| crystal | system | functional | remark | result |
|---|---|---|---|---|
| substrate-free HfO2 film 3 cation layers thick, cut parallel to the (101) plane of the tetragonal P42/nmc crystal | bare slab, Miller indices for a 3.6 × 3.6 × 5.2 Å cell | r2SCAN+rVV10 | not checked against measurements | effective coordination number (ECoN) of cation layer 1, counted from the surface (average of the two surfaces) 6.3; effective coordination number (ECoN) of cation layer 2, counted from the surface (average of the two surfaces) 7.3 |
| bare Mo(110) | Al atom (bonded to 3 C, and to 3 Mo of the surface) of intact adsorbed AlEt3, coverage 0.89 per nm² | r2SCAN ΔSCF on r2SCAN+rVV10 geometries | its lab check passed, but had no case like this; its calibration, in a metal, may not carry over; at best metastable, as a reacted form is lower | Al 2p3/2 core-level binding energy (CLBE, Fermi-level reference, aligned to one measured peak) 71.99 eV |
| amorphous InGaZnO4 | Ga atom (bonded to 5 O; 3.93 Å from the defect) at an O vacancy (charge +2; the missing O was bonded to 1 Ga and 3 Zn; nearest metals Zn at 2.1 Å, Zn at 2.6 Å, Zn at 2.7 Å, Ga at 2.9 Å and In at 3.5 Å) | r²SCAN | such values missed their lab check; a learned potential made the glass | ⁷¹Ga QCC (C_Q) -13.7 MHz; EFG asymmetry parameter η 0.24 |
| amorphous oxide with a metal composition of In:Ga:Zn = 2:1:2 | Zn atom (bonded to 4 O; 3.46 Å from the defect) at interstitial H (charge -1; as H on metal; nearest metals In at 1.9 Å, In at 2.0 Å, Zn at 3.1 Å, Zn at 3.2 Å and In at 3.3 Å) | r²SCAN | not checked against measurements; a learned potential made the glass; the structure isn't a minimum in HSE06; usually not the lowest form at this charge; without the cell's charged background, about 0.2 eV higher per unit of positive charge; with the core hole its sign may differ | initial-state Zn 1s binding energy relative to the average for zinc in the defect-free film -0.41 eV; initial-state Zn 1s core-level binding energy shift relative to the same atom in the defect-free structure 0.06 eV |
| amorphous HfO2 on amorphous InGaZnO4 | O atom (bonded to 1 Ga at 1.86 Å and 2 Hf at 2.02 to 2.13 Å; 0.7 Å into the amorphous HfO2 from the interface) in a stack | r2SCAN ΔSCF on HSE06 geometries | atoms' shifts narrowly missed their lab check; one small model of the interface; the band offset between the layers probably has the wrong sign | O 1s chemical shift from the average binding energy in the bulk-like region of the amorphous InGaZnO4 0.33 eV |
| AlMe2Cl adsorbed on Si(100)-(2×1), with one F on each dimer atom | coverage 0.85 per nm², intact | ωB97M-V//r2SCAN+rVV10 | not checked against measurements; at best metastable, as a reacted form is lower in r2SCAN+rVV10 | adsorption energy referenced to half a gas-phase [AlMe2Cl]2 molecule -0.32 eV |
| loss of O⁻ from gaseous WOS⁻ to give WS | - | ωB97M-V//ωB97X-D3(BJ) | not checked against measurements; a ground state's spin is unsure | energy of dissociation at 0 K 7.73 eV |
| gas-phase dissociation VO(OMe)2 → V(OMe)2 + O | - | r2SCAN-D4//ωB97X-D3(BJ) | not checked against measurements | bond cleavage energy at 0 K 6.42 eV |
| SnF4 (001) | reaction SnCl* + F* + SiCl4(g) → SnCl2* + SiFCl3(g) at a top Sn atom (originally bonded to 6 F), 1.65 nm² surface cell | RPBE//r2SCAN+rVV10 | not checked against measurements; a state may be metastable | ΔE_uptake of the ligand -0.06 eV |
| a free-standing (100) film of 12 cation layers cut from polar orthorhombic (Pca21) ZrO2 | polar axis c, bare | r2SCAN+rVV10 | not checked against measurements | effective coordination number (ECoN) of cation layer 1, counted from the surface (average of the two surfaces) 4.8; effective coordination number (ECoN) of cation layer 2, counted from the surface (average of the two surfaces) 6.1; effective coordination number (ECoN) of cation layer 3, counted from the surface (average of the two surfaces) 6.6; effective coordination number (ECoN) of cation layer 4, counted from the surface (average of the two surfaces) 6.7; effective coordination number (ECoN) of cation layer 5, counted from the surface (average of the two surfaces) 6.7; effective coordination number (ECoN) of cation layer 6, counted from the surface (average of the two surfaces) 6.7 |
| clean Ru(0001) | reaction Ta(NtBu)(NMe2)3 → Ta(NtBu)(NMe2)2* + NMe2* (Ta(NtBu)(NMe2)3 = (tert-butylimido)tris(dimethylamido)tantalum) at a full inhibitor layer of (dimethylamino)trimethylsilane (bound by SiMe3(NMe2) → SiC5H14N* + ½ H2; 1.9 per nm²), in-plane cell area 1.57 nm², pressure of the gas 10 Pa | transition-state theory on rev-vdW-DF2//r2SCAN+rVV10 | not checked against measurements; from a constrained structure, not a true saddle; the inhibitors move aside, over an unknown barrier; with estimated vibrations | log10 of the first-order rate constant for reaction of the adsorbed species, in s⁻¹, at 250 °C -8.3 |
| gas-phase reaction WF5(NMe2) → WF5 + NMe2 | - | a collision-limit estimate on ωB97M-V//PBE0-D3(BJ) | not checked against measurements; unsure, as CCSD(T) disagrees | log10 k∞ (s⁻¹), upper bound, 200 °C -11.0; log10 k∞ (s⁻¹), upper bound, 300 °C -5.6; log10 k∞ (s⁻¹), upper bound, 400 °C -1.8 |